## diamond-cubic Ge (Fd-3m), P on Ge's site next to a vacancy of Ge, at the measured lattice, charge 0, spin 1/2, about Cs symmetry, nucleus: Ge with 4 Ge at 2.45 to 2.46 Å, 4.16 Å from the atom with the most spin
HSE06 results
remark: probably depends on the cell's size; sensitive to the k-mesh; rough, as it's sensitive to the k-mesh; the isotropic part lacks core polarization
isotropic hyperfine coupling A$_{iso}$ of the ⁷³Ge nucleus: -6.74 MHz
uniaxial part (A∥ − A$_{iso}$)/2 of the Ge-73 hyperfine tensor: -2.18 MHz

## rutile GeO$_{2}$, As substituting for Ge, charge 0, spin 1/2, about D2h symmetry, nucleus: Ge with 6 O at 1.87 to 1.92 Å, 2.9 Å from the atom with the most spin, mean of 2 alike
HSE06 results
remark: this charge is never the stable one; the isotropic part lacks core polarization
isotropic hyperfine coupling A$_{iso}$ of the ⁷³Ge nucleus: -18.7 MHz
uniaxial part (A∥ − A$_{iso}$)/2 of the Ge-73 hyperfine tensor: 0.03 MHz